Ni4PtCo2 [#44]
functional: HSE06
remark: doubtful: it includes the strain energy of another functional's geometry
formation energy: -0.15 eV per atom

Ba4N2BrI [R-3m]
functional: r²SCAN
remark: doubtful: two programs disagree under PBEsol
formation energy: -1.44 eV per atom

ordered In3P0.5Sb1.5Bi [#8]
functional: N12
formation energy: 0.02 eV per atom

Ni5AlSe2 [I4/mmm]
functional: r²SCAN+D3(BJ)
formation energy: -0.44 eV per atom

Fe6Pt5Ni [Immm]
functional: r²SCAN
formation energy: -0.30 eV per atom

CdPb4S3Se2 [I4/mmm]
functional: GGA-PBEsol
formation energy: -0.52 eV per atom

CrK2Se2 [#72]
functional: HSE06
remark: not the ground state; doubtful: it relaxed to a cell whose proportions differ from the given one's by over 8%
formation energy: -1.07 eV per atom

GaAsS4 [#82]
functional: HSE06
formation energy: -0.34 eV per atom

MoVTi2C4 [#12]
functional: r²SCAN
formation energy: -0.71 eV per atom

NiTi7 [#139]
functional: BEEF-vdW
formation energy: -0.01 eV per atom

PdPt5 [C2/m]
functional: PET-OMat-S (machine-learned potential)
formation energy: -0.02 eV per atom

ReNa2RbO4 [#82]
functional: r²SCAN
formation energy: -1.76 eV per atom

V4TbGe2 [#136]
functional: GGA-PBE
formation energy: -0.32 eV per atom

InCsCl3 [#221]
functional: MACE-MPA-0 (machine-learned potential)
formation energy: -1.54 eV per atom

AuIn3Ag8 [#160]
functional: SG4
formation energy: 0.05 eV per atom

AgCu2Zn [#123]
functional: OFR2
formation energy: 0.01 eV per atom

In4TlI5 [#166]
functional: WC
formation energy: -0.78 eV per atom

AlCdMg6 [#123]
functional: GGA-PBEsol
formation energy: -0.03 eV per atom

GaHgCdCuS4 [#82]
functional: PET-OMAD-S (machine-learned potential)
formation energy: -0.50 eV per atom

ordered Cd0.625Hg0.375S [#156], 12% unlike-species pairs, P3m1 ordering
functional: GGA-PBEsol
formation energy: -0.48 eV per atom

Ni2SbPO8 [#44]
functional: r²SCAN
formation energy: -1.42 eV per atom

Mn2Te [Cmcm]
functional: HSE06
remark: not the ground state; doubtful: it includes the strain energy of another functional's geometry
formation energy: 0.22 eV per atom

Mg2CdO3 [P2/m]
functional: LDA
formation energy: -2.37 eV per atom

CrB-type YGe
functional: MACE-MPA-0 (machine-learned potential)
formation energy: -0.91 eV per atom